Computed values

Ca2Cr2O5 (space group Pbam), +2% biaxial strain in the (001) plane / r2SCAN (remark: not the ground state; doubtful) / energy relative to the unstrained cell 5.768 meV/atom